Simulation summary

compound & space group & case & theory & remark & result \\
\hline
MnCo7 intermetallic & P4/mmm & +1.5% uniaxial strain along [100] & PET-OMat-S (machine-learned potential) & - & total energy per atom referenced to zero strain 0.987 meV atom⁻¹; tension-positive uniaxial stress 1.870 GPa \\
Cd4SSe2Te & Pmm2 & -2% uniaxial strain along [010] & PET-OMAD-S (machine-learned potential) & - & total energy per atom referenced to zero strain 1.570 meV atom⁻¹; tension-positive uniaxial stress -0.872 GPa \\
cadmium zinc selenide Cd3ZnSe4 & P3m1 & +1.5% shear strain between [11-20] and [1-100] & Stillinger-Weber (force field) & - & total energy per atom referenced to zero strain 0.613 meV atom⁻¹; shear stress τ 0.505 GPa \\
Fe3PdN & Pm-3m & -2.4% biaxial strain in the (001) plane & PBE & doubtful & total energy per atom referenced to zero strain 15.35 meV atom⁻¹ \\
Ag2Se & Fm-3m & +2.4% biaxial strain in the (001) plane & r2SCAN & - & total energy per atom referenced to zero strain 0.967 meV atom⁻¹; average in-plane normal stress (+ tensile, − compressive) 0.424 GPa \\
hafnium vanadium silicide HfV3Si8 & Amm2 & -0.75% uniaxial strain along [001] & PET-OMat-S (machine-learned potential) & - & total energy per atom referenced to zero strain 0.408 meV atom⁻¹; tension-positive uniaxial stress -1.263 GPa \\
HfZrGe2O8 & I-4 & -3% biaxial strain in the (001) plane & PBE & doubtful & total energy per atom referenced to zero strain 29.26 meV atom⁻¹ \\
cesium lead chloride CsPbCl3 & R3m & +0.5% biaxial strain in the (0001) plane & SevenNet-l3i5 (machine-learned potential) & - & total energy per atom referenced to zero strain 0.145 meV atom⁻¹; average in-plane normal stress (+ tensile, − compressive) 0.123 GPa \\